Calculated properties

| Compound | Symmetry | System | Theory | Remark | E_surf [J m⁻²] |
|---|---|---|---|---|---|
| KSr3Ti2Ta2O12 | P4/mmm | (001) surface, another cut | r2SCAN meta-GGA | - | 1.3 |
| KTlBaZn2Si2Te8(110) slab | P222 | - | r2SCAN meta-GGA | - | 0.3 |
| Li2Cd3GeTe3Se2S(010) slab | P1 | - | r²SCAN+rVV10 | perhaps lowered by a distortion | 0.4 |
| manganese tetraboride(101) slab | Pnnm | - | r2SCAN meta-GGA | - | 2.1 |
| BiZnAlSe4 | P4/nnc | (100) surface | r²SCAN+rVV10 | - | 0.3 |
| Be5CO5 | Cm | (601) surface | r2SCAN meta-GGA | may be polar | 1.8 |
| Pt2BeGa2(10-10) slab | P-3m1 | - | DFT (PBEsol) | - | 1.4 |
| KCaCu2Sb2 | P-3m1 | (0001) surface | r²SCAN+rVV10 | - | 0.6 |
| NaAl2GeAs(0001) slab | P3m1 | - | r²SCAN+rVV10 | may be polar | 0.6 |
| TiV2C3 | P-3m1 | (01-12) surface | DFT (PBEsol) | - | 1.6 |
| ordered Sn0.25Ge0.25Si0.5(210) slab | Pna21 | - | r2SCAN meta-GGA | - | 1.1 |
| Ge2SbTe2 | R3m | (11-20) surface | r²SCAN+rVV10 | - | 0.5 |
| Sr4Ge3N2(100) slab | P21/m | - | r²SCAN+rVV10 | - | 0.8 |
| Li4Cu2O(112) slab | P4/nmm | - | r2SCAN meta-GGA | perhaps lowered by a distortion | 0.7 |
| Th3Sn2S3(103) slab | I4/mmm | - | r²SCAN+rVV10 | - | 1.1 |
| CoBO3(01-18) slab | R-3c | without spin polarization | r2SCAN meta-GGA | - | 1.8 |
| Mg3Si2Te6(2-1-16) slab | R-3 | - | r²SCAN+rVV10 | - | 0.5 |
| TlAuGeTe3(210) slab | P4/mcc | - | r2SCAN meta-GGA | - | 0.2 |
| BaHfF6 | R-3 | (41-50) surface | r2SCAN meta-GGA | - | 0.3 |
| ScZrTi(21-30) slab | P-6m2 | - | r²SCAN+rVV10 | - | 1.8 |
| Sn4PS2Cl | C2 | (110) surface | r²SCAN+rVV10 | - | 0.4 |
| CoScTe(111) slab | F-43m | without spin polarization | DFT (PBEsol) | may be polar | 1.5 |
| Zr3Ag | Pm-3m | (211) surface | r²SCAN+rVV10 | - | 2.0 |
| MgRhIn(110) slab | Fdd2 | - | r2SCAN meta-GGA | - | 1.1 |
| Zr4Pt2N(110) slab | Fd-3m | - | r2SCAN meta-GGA | - | 2.2 |
| Zr2OsIrSb2(100) slab | P-4m2 | - | r2SCAN meta-GGA | - | 1.6 |
| Cu3Mg2TaO6(010) slab | C2/m | - | r2SCAN meta-GGA | - | 0.9 |
| Ba2PbTaO6 | R-3 | (11-20) surface | DFT-LDA | - | 0.6 |
| Ag2Mg2CdSe4(11-26) slab | R-3m | - | r²SCAN+rVV10 | perhaps lowered by a distortion | 0.7 |
| LiBe3NOF8(11-20) slab | R3 | - | r²SCAN+rVV10 | - | 0.3 |
| K2HfReO6 | P-6m2 | (10-10) surface | r²SCAN+rVV10 | may be polar | 0.8 |
| DyNiSb2(001) slab | P4/nmm | without spin polarization | r2SCAN meta-GGA | - | 0.8 |